Computed values

crystal & case & functional & remark & result \\
\hline
W(110), with half a layer of O in threefold hollows (2×1) & (cyclopentadienyl)tris(dimethylamido)hafnium adsorbed, 1.13 nm² cell, gas at 10 Pa & transition-state theory on r²SCAN+rVV10 & not checked against measurements; crowded by its periodic images & common logarithm of the fraction of sites occupied by the intact molecule at equilibrium at 250 °C, disregarding reactions -2.2 \\
bare Ru(0001) & (cyclopentadienyl)tris(dimethylamido)hafnium adsorbed on a full inhibitor layer of acetic acid (bound by AcOH → C2H3O2* + ½ H2; 7.6 per nm²), less one molecule per cell,, 1.57 nm² cell, gas at 10 Pa & transition-state theory on rev-vdW-DF2//r²SCAN+rVV10 & not checked against measurements; with estimated vibrations & common logarithm of the fraction of sites occupied by the intact molecule at equilibrium at 250 °C, disregarding reactions -10.9 \\
amorphous SiO2 film surface with an areal OH density of 4.1/nm² & bis(ethylcyclopentadienyl)ruthenium adsorbed on a full inhibitor layer of butanoic acid (bound by nPrCOOH + OH* → C4H7O2* + H2O; 3.4 per nm²), less one molecule per cell,, 10 Pa gas pressure, 1.45 nm² cell & transition-state theory on r²SCAN+rVV10 & not checked against measurements; one patch of a glass that a learned potential made; the slab has a lower form; with estimated vibrations & common logarithm of the fraction of sites occupied by the intact molecule at equilibrium at 250 °C, disregarding reactions -7.4 \\
unpassivated a-Al2O3 slab without adsorbates & MoCl5 adsorbed on a full inhibitor layer of (dimethylamino)trimethylsilane (bound by SiMe3(NMe2) → SiC4H12N* + CH3*; 0.9 per nm²), 10 Pa gas pressure, 1.11 nm² cell & transition-state theory on r²SCAN+rVV10 & not checked against measurements; one patch of a glass that a learned potential made; with estimated vibrations & common logarithm of the fraction of sites occupied by the intact molecule at equilibrium at 400 °C, disregarding reactions -4.5 \\